First-principles data

[DFT (PBE)] ordered CoGe0.25Si0.75 [R3]: enthalpy of formation = -0.49 eV per atom
[SevenNet-0 (machine-learned potential)] Na3ClI2 [P-3m1], (0001) plane strained biaxially by +1.5%: energy difference ΔE with respect to the unstrained lattice = 1.168 meV/atom, avg. in-plane stress (+ = tension) = 0.407 GPa
[DFT (r2SCAN)] BaNi2AsSb [I4mm], +4.5% strain along the [001] axis, no transverse cell relaxation: calculated bandgap = 0.00 eV
[DFT (PBEsol)] LiBiV2O7 [C2], +0.8% uniaxial strain along [001]: a-axis length = 7.097 Å, unit cell dimension b = 8.706 Å, c = 4.957 Å, crystal density = 4.720 g/cc, average nearest-neighbour interatomic distance = 1.789 Å, minimum distance from Bi to its nearest neighbors = 2.215 Å
[DFT (PBE)] LaPtInSi2 [Pmm2], uniaxial [100] strain of +2%: density of states at the Fermi level = 0.377 states/eV per atom, energy difference ΔE with respect to the unstrained lattice = 1.681 meV/atom, longitudinal stress in uniaxial tension (+) or compression (−) = 1.452 GPa
[PET-OMAD-S (machine-learned potential)] TlLaAsCl [R3m]: second-order elastic constant C44 = 6.63 GPa
[DFT (PBE)] Al2AsSb [R3m], +6.75% shear strain between [1-100] and [0001]: average nearest-neighbour interatomic distance = 2.537 Å, minimum distance from Sb to its nearest neighbors = 2.627 Å, distance from Sb to its farthest first-shell neighbor = 2.691 Å
[PBE0] SrPbCrNbO6 [F-43m]: largest single-site spin moment (m_max) = 2.806 μB
[HSE06@PBE] MgLaLuS4 [I4mm]: calculated bandgap = 2.88 eV
[DFT (r2SCAN)] Pb3GeSn2 [P3m1], at 4 GPa: V/N = 33.3 Å3/atom
[DFT (PBEsol)] HfNbC2 [P4/mmm], (001) plane strained biaxially by +1.5%: a-axis length = 3.249 Å, c = 4.492 Å, crystal density = 10.35 g/cc, average nearest-neighbour interatomic distance = 2.246 Å, minimum distance from Hf to its nearest neighbors = 2.246 Å, distance from Hf to its farthest first-shell neighbor = 2.297 Å
[DFT (PBEsol)] Be3ZnO3Se [Pm], uniaxial [100] strain of +1.5%: V/N = 10.9 Å3/atom